| compound | theory | result |
|---|---|---|
| interface of Ba0.5Sr0.5Sn0.25Ti0.75O3 with KNbO3, pseudomorphic on Ba0.5Sr0.5Sn0.25Ge0.75O3(001) | a dielectric-dependent hybrid+SOC | valence band offset of Ba0.5Sr0.5Sn0.25Ti0.75O3 with respect to KNbO3 0.0544 eV; calculated energy gap of Ba0.5Sr0.5Sn0.25Ti0.75O3 3.65 eV; calculated energy gap of KNbO3 2.97 eV |
| interface of In0.3125Ga0.6875As0.3125Sb0.6875 with In0.0625Ga0.9375As0.125Sb0.875, pseudomorphic on InAs(001) | HSE06+SOC | valence band offset of In0.3125Ga0.6875As0.3125Sb0.6875 with respect to In0.0625Ga0.9375As0.125Sb0.875 -0.0758 eV; calculated energy gap of In0.0625Ga0.9375As0.125Sb0.875 0.449 eV |
| interface of Si0.53125Ge0.34375Sn0.125 with Ge, pseudomorphic on Ge(001) | HSE06+SOC | valence band offset of Si0.53125Ge0.34375Sn0.125 with respect to Ge -0.235 eV; calculated energy gap of Ge 0.716 eV |
| interface of BiScO3 with SrxCa1−xTiO3 (x = 0.5), pseudomorphic on AgNbO3(001) | a dielectric-dependent hybrid+SOC | valence band offset of BiScO3 with respect to Sr0.5Ca0.5TiO3 0.763 eV; calculated energy gap of BiScO3 3.61 eV; calculated energy gap of Sr0.5Ca0.5TiO3 3.63 eV |